1. amorphous In-Ga-Zn oxide (In:Ga:Zn = 5:1:3), In atom (bonded to 7 O; to 6 O without the defect; 3.91 Å from the defect) at an O vacancy holding one H (charge -1; as H on metal; the missing O was bonded to 3 In and 1 Zn; nearest metals In at 1.7 Å, Zn at 2.1 Å, In at 2.5 Å, In at 2.6 Å and In at 3.4 Å): r²SCAN (remark: not checked against measurements; a learned potential made the glass; it may ionize in a larger cell; metals trap two of the electrons, and in HSE06 such forms are almost never as stable as charge +1; without the cell's charged background, about 0.2 eV higher per unit of positive charge; with the core hole its sign may differ) In 1s XPS binding energy shift (initial-state approximation) referenced to the mean of all In sites in the defect-free film 0.09 eV, initial-state ΔBE(In 1s) vs. the same atom without the defect 0.18 eV
2. co-substituted layered hexagonal Al0.67Sc0.33N (no buckling allowed) with Mg at a cation fraction of 4.17% and O at an anion fraction of 4.17%, cell and ions relaxed to zero stress, single Al30Sc16Mg2N46O2 SQS cell: LDA (remark: not checked against measurements) relative energy with respect to the wurtzite phase 22.9 meV per formula unit
3. a free-standing (10-10) film of 6 cation layers cut from wurtzite (P63mc) GaN, 2×1 cell, with 2 HCl taken up on each face per 33 Å² cell: r2SCAN+rVV10 (remark: not checked against measurements) mean cation q_Bader (cation layer 1 from the surface, two-face average) 1.64 e, mean cation q_Bader (cation layer 2 from the surface, two-face average) 1.62 e, mean cation q_Bader (cation layer 3 from the surface, two-face average) 1.62 e
4. Mo(110) with one threefold-site O atom per two top-layer Mo atoms (2×1 periodicity), C atom (bonded to 3 H and O) of intact adsorbed SiMe3(OMe), areal coverage of 0.89 per square nanometer: r2SCAN ΔSCF on r2SCAN+rVV10 geometries (remark: its lab check passed, but had no case like this; at best metastable, as a reacted form is lower) C 1s BE (vs. E_F, one-point calibration to experiment) 286.18 eV
5. monoclinic hafnia, tellurium dopant on an oxygen site, O sublattice position coordinated by 3 Hf atoms, mean separation 2.08 Å, total spin magnetization 1 μB (charge state +3), 0 μB (charge state +2), metastable state of the +3 defect: HSE (remark: it has rearranged away from the named sites; one charge is never the lowest (negative U); the host also self-traps holes; such barriers missed their lab check, and real ones can be far lower) classical h⁺ capture barrier (CCD curve crossing, q_initial = +2) 0.25 eV, Marcus-theory energy barrier to hole capture, initial charge +2 0.19 eV
6. amorphous In-Ga-Zn oxide (In:Ga:Zn = 1:1:4), Zn atom (with a share of the trapped electrons; neighbours O at 1.91, 1.92, 1.97 and 2.17 Å; nearest metal Zn at 2.74 Å; 2.82 Å from the defect) at an O vacancy (charge 0; the missing O was bonded to 4 Zn; nearest metals Zn at 1.5 Å, Zn at 1.8 Å, Zn at 1.9 Å, Zn at 2.8 Å and Zn at 3.3 Å): r2SCAN ΔSCF (remark: not checked against measurements; a learned potential made the glass) Zn 2p binding energy relative to the average for zinc in the defect-free film 0.18 eV
7. Re(0001) with 1.0 F per nm² on its terrace, etch step *ReF3 + *F → ReF4(g) (the Re is an adatom, and takes F from the terrace), 1.05 nm² cell: r2SCAN+rVV10 (remark: not checked against measurements; the open-shell product is less sure) ΔE_r for forming the separated products 4.58 eV, product desorption energy 4.07 eV, negative of the adsorption energy of the gaseous product in its most stable adsorbed form found 4.14 eV
8. Ga7Co2Mg3 [C2/c], r2SCAN-optimized geometry with lattice parameters a < c < b: r2SCAN + Boltzmann transport with a constant relaxation time (remark: this method missed its lab check on Hall coefficients for a constant mean free path; so anisotropic that a polycrystal's value can lie far from the mean) low-field ordinary Hall constant at 295 K, averaged over field directions (positive if hole-like) 2.41 ×10⁻¹⁰ m³/C
9. amorphous In-Ga-Zn oxide (In:Ga:Zn = 2:1:2), Ga atom (bonded to 5 O; 3.49 Å from the defect) at an O vacancy holding two H (charge +2; as one H on metal and a hydroxyl; the missing O was bonded to 2 In, 1 Ga and 1 Zn; nearest metals Zn at 1.9 Å, In at 2.2 Å, Ga at 2.4 Å, In at 2.6 Å and Zn at 3.2 Å): HSE06 on r2SCAN geometries (remark: such values missed their lab check; a learned potential made the glass; the sign means little, as η is near 1) ⁷¹Ga C_Q 25.9 MHz
10. transfer of the cyclo-CCHCHCHCH ligand from the Ru adatom of Ru(cyclo-CCHCHCHCH)* to the Ru(10-11) surface: rev-vdW-DF2 Ru–C distance in the transition state, breaking bond 2.60 Å, absolute value of the transition-state imaginary frequency, frozen slab 130 cm⁻¹, net adsorbate charge at the transition state from Bader analysis -0.56 e, change in forward activation energy on including zero-point energy -0.05 eV
11. N-doped diamond (Fd-3m) with [N] = 2.8×10²¹ cm⁻³ (1.56 at.% on C sites), neutral dopants in a periodic supercell, lattice constants fixed at the undoped r2SCAN values, 3m site symmetry, without SOC: TASK on r2SCAN geometries (remark: not checked against measurements; one dopant per cell can't show mixed charge states) host-band free-carrier count per dopant 0.00
12. low-density non-crystalline InGaZnO4 (mass density 4.75 g/cm³), O atom (bonded to 1 In, 1 Ga and 1 Zn; 2.68 Å from the defect) at interstitial H (charge -1; as a hydroxyl; nearest metals Ga at 2.4 Å, Zn at 2.6 Å, In at 2.6 Å, Ga at 3.0 Å and Ga at 3.1 Å): HSE06 on r2SCAN geometries (remark: such values missed their lab check; a learned potential made the glass; metals trap two of the electrons, and in HSE06 such forms are almost never as stable as charge +1; includes a lasting rearrangement of the glass) electric quadrupole coupling constant C_Q of the O-17 nucleus 5.26 MHz